DFT results

Task: estimate the r2SCAN result for an O atom (bonded to 4 In; 2.72 Å from the defect) at interstitial H (charge -1; as H on metal; nearest metals In at 1.9 Å, In at 2.0 Å, In at 2.2 Å, In at 3.0 Å and Zn at 3.3 Å) in a-In-Zn-O (cation ratio In:Zn = 2:1) (remark: such values missed their lab check; a learned potential made the glass; usually not the lowest form at this charge; includes a lasting rearrangement of the glass).
Answer: ¹⁷O quadrupolar coupling constant C_Q -1.51 MHz and electric field gradient asymmetry parameter 0.47